DFT results

* amorphous form of InGaZnO$_{4}$, O atom (neighbours Ga at 1.81 Å (which has 4 O), Zn at 1.96 Å (4 O), In at 2.00 Å (4 O); 2.56 Å from the defect) at an O vacancy (charge +2; the missing O was bonded to 2 In and 1 Zn; nearest metals In at 2.0 Å, In at 2.1 Å, Zn at 2.8 Å, Zn at 3.5 Å and Ga at 3.6 Å): r2SCAN (remark: such values missed their lab check; a learned potential made the glass; includes a lasting rearrangement of the glass; the sign means little, as η is near 1) quadrupole coupling C_Q of ¹⁷O 5.45 MHz, field-gradient asymmetry η 0.98